First-principles data

| crystal | space group | system | method | remark | IP [eV] | measured |
|---|---|---|---|---|---|---|
| SnCSi6 | R3m | (11-20) surface, 3.7 Å film | DFT (LDA) | - | 4.8 | - |
| MoSSe | - | substitutional P impurity at the S site (P_S) in a sheet, x_P = 12.5% | DFT-PBE | doubtful | 5.6 | - |
| (110)-oriented fluorite cadmium(II) fluoride surface | Fm-3m, #225 | t_film = 9.4 Å | optB86b-vdW | - | 7.4 | CdF2 (Fm-3m): ionisation energy 11.7 eV (photoemission threshold, Ar-sputtered and annealed surface, UPS) |
| (010)-oriented GeSiN2O surface | Cc, #9 | t_film = 8.5 Å | HSE06@PBE | - | 7.5 | - |
| (001)-oriented γ-tin(II) fluoride surface | P4_12_12, #92 | t_film = 8.2 Å | DFT-PBE | - | 5.5 | - |
| (110)-oriented ordered Sc0.5Al0.5N surface | P4/mmm, #123 | t_film = 8.6 Å | HSEsol | - | 4.3 | - |
| indium aluminum gallium selenide In3AlGa2Se6 | - | 2D form | DFT-HSE06 | doubtful | 6.6 | - |
| tetragonal LaOBiS2 | - | 2D form, layer count 2 | PBE+D3(BJ) | - | 5.2 | - |
| (001)-oriented OII-hafnia surface | - | t_film = 13.0 Å | DFT-PBE | - | 7.7 | - |
| AsSbCl3I3 | P3, #143 | 2D form, 1-layer | DFT-HSE06 | doubtful | 7.5 | - |
| cadmium lead bromide Cd2PbBr6 | - | 2D form | DFT-r2SCAN | - | 7.2 | - |
| (11-20)-oriented ordered CdSe0.2Te0.8 surface | R3m, #160 | t_film = 4.6 Å | DFT-PBE | - | 5.5 | - |